[LDA] rhombohedral ordered Cd0.2Zn0.8S0.4Se0.6(11-20) (space group R3m, no. 160), 4.0 Å thick: electron affinity = 3.63 eV
[TASK] Li2PdBr6 (space group P-31m), sheet, 3 layers: electron affinity = 5.86 eV
[LDA] LiBiF4 (space group I41/a), (001) surface, 5.6 Å film: electron affinity = 3.37 eV
[PBEsol] rhombohedral bismuth(III) selenide (Bi2Se3) (space group R-3c, no. 167), (0001) surface plane, 9.7 Å thick: electron affinity = 3.92 eV
[optPBE-vdW] rhombohedral ordered Cd0.75Zn0.25S0.25Te0.75(11-20) (space group R3m, no. 160), 4.4 Å thick: electron affinity = 3.72 eV
[HSE06] tetragonal Cs3H2F(1 0 0) (space group I4/mmm, no. 139), 4.3 Å thick: electron affinity = 0.55 eV
[LDA] tetragonal YSc2Sb3(1 0 0) (space group I4/mmm, no. 139), 4.2 Å thick: electron affinity = 4.05 eV
[HSE12] orthorhombic Y2Se2Te(0 1 0) (space group Immm, no. 71), 8.4 Å thick: electron affinity = 3.29 eV
[HSE06] InGa2Te3, neutral point defect V_Te (site 2 of 6) in a sheet, 36 atoms per supercell (remark: doubtful): electron affinity = 3.57 eV
[HSE06@PBE] orthorhombic KCNS(0 1 0), 13.1 Å thick: electron affinity = 1.31 eV
[HSE06] rhombohedral InAl2BAs4(11-20) (space group R3m, no. 160), 3.9 Å thick: electron affinity = 3.47 eV
[r2SCAN] hexagonal CaZnPH(11-20) (space group P63mc, no. 186), 9.9 Å thick: electron affinity = 2.75 eV
[PBEsol] hexagonal lithium iodate(10-10), 18.7 Å thick: electron affinity = 3.00 eV
[r²SCAN+SOC] Ca2AgAuAs2 (space group P-6m2), (11-20) surface, 6.6 Å film: electron affinity = 4.17 eV
[r2SCAN] zinc tungstate (ZnWO4), film, in (001) orientation,, ~8 Å slab cut parallel to {101} of the tetragonal parent structure, with Se occupying the outermost O sites: electron affinity = 5.75 eV
[HSE06+D3(BJ)] monoclinic ordered Hf0.5Ti0.5Se2 (space group C2/m, no. 12), freestanding sheet, 1 layer thick: electron affinity = 5.12 eV
[HSE06] orthorhombic Li3ClI2(1 0 0) (space group Imm2, no. 44), 6.4 Å thick: electron affinity = 1.63 eV
[r2SCAN] orthorhombic MgCdZnTe3(0 1 0) (space group Imm2, no. 44), 8.9 Å thick: electron affinity = 3.41 eV
[PBEsol] monoclinic ordered In0.5GaAl0.5O3(0 0 1) (space group C2/c, no. 15), 7.8 Å thick: electron affinity = 5.03 eV
[r2SCAN] Cd2SSe (space group I41/amd), (110) surface, 3.9 Å film: electron affinity = 4.17 eV
[N12] SrThBr6, sheet: electron affinity = 4.27 eV
[r2SCAN] orthorhombic ordered Sn0.25Si0.25Ge0.5(0 1 0) (space group Pmc21, no. 26), H-terminated 7.1 Å slab: electron affinity = 3.65 eV
[PBEsol] Li2O (space group Fm-3m), (110) surface, 11.3 Å film: electron affinity = 1.39 eV
[HSEsol] IrSiTe (space group P21/c), (100) surface, 11.5 Å film: electron affinity = 4.75 eV
[HISS] monoclinic ordered TaWS3.5Se0.5 (space group Cm, no. 8), freestanding sheet, 1 layer thick (remark: doubtful): electron affinity = 5.74 eV
[HSE06] monoclinic ordered Cd0.75Zn0.25S0.75Se0.25(0 1 0) (space group Cm, no. 8), 10.2 Å thick: electron affinity = 3.83 eV
[HISS] ordered WS1.4Se0.6, point defect Sb_S (site 3 of 7) in a sheet, 1 out of 14: electron affinity = 5.31 eV
[TASK] hexagonal SrZnSi(11-20) (space group P63/mmc, no. 194), 8.5 Å thick: electron affinity = 2.46 eV
[r²SCAN+D3(BJ)] monoclinic MgVI4 (space group P2/m, no. 10), freestanding sheet, 1 layer thick: electron affinity = 3.15 eV
[HSE06] BaZnSn (space group P63/mmc), (11-20) surface, 9.3 Å film (remark: doubtful: this k-mesh is coarse for a metal): electron affinity = 2.76 eV
[HSE06] tetragonal VGeO4(1 1 0) (space group I41md, no. 109), 8.9 Å thick: electron affinity = 5.40 eV
[WC] monoclinic CuAlSeTe(0 1 0) (space group Cc, no. 9), 8.2 Å thick: electron affinity = 3.60 eV